Computed values

* GeSb4Po7 in #164: r2SCAN+rVV10 calculated E_g 0.00 eV
* IrYSi in #62: r2SCAN D_calc 9.56 g cm⁻³, energy relative to competing phases -23 meV per atom, atomisation energy per atom 6.45 eV per atom, N(E_F) 0.33 per eV per atom
* MoNiLaCaO6 in #7: r2SCAN+U D_calc 5.91 g cm⁻³, energy relative to competing phases 20 meV per atom
* rock salt BaO in #225: derived from AFQMC on cohesion (with the RPA's size correction) electron correlation contribution to the cohesive energy 2.05 eV per atom
* Al2SrSb2O7 in #148: diffusion Monte Carlo on cohesion (with LDA's fixed nodes) diffusion Monte Carlo cohesive energy 5.34 eV per atom
* V2Sc4O9 in #165: r2SCANh average volume per atom 11.1 Å³/atom
* Ga8As7N in #216: r2SCAN magnetic moment per atom 0.00 μB per atom
* D022 HfGa3 in I4/mmm: derived from ABINIT (r2SCAN) and from the RPA on formation and cohesion (on r2SCAN's orbitals) absolute difference between the RPA and DFT formation energies 0.023 eV per atom
* L12 Al3Sc (100): r2SCAN surface formation energy 1.44 J/m2
* AlCo4Mn3 in #229: r2SCAN heat of formation -0.23 eV per atom
* Pd8Mg in #139, double counting: following, bands: pbesol, kelvin: 600: PBEsol+DMFT at 600 K, paramagnetic DMFT gap in the paramagnetic phase 0.0 eV, mass enhancement m*/m from DFT+DMFT 1.10, Sommerfeld constant per formula unit calculated within DMFT 19.2 mJ/(mol K²), DMFT long-time local moment along one axis in the paramagnetic state, maximum over sites 0.07 μB, maximum DMFT instantaneous local moment √⟨m_z²⟩ 0.62 μB
* WTi3N4 in #99, no spin: r2SCAN average volume per atom 9.6 Å³/atom
* arsenopyrite-type RuSbTe in P21/c, (001) surface: r2SCAN E_vac − E_F 4.90 eV
* Mn2Zr (11-22) in #194: r2SCAN surface formation energy 1.96 J/m2
* Zr5Bi in Cmmm: the RPA on formation and cohesion (on r2SCAN's orbitals) (remark: from hcp Zr) energy of formation from the elements within the RPA -0.181 eV per atom
* Ga5Mn2Ti in #139: r2SCAN magnetic moment per atom 0.74 μB per atom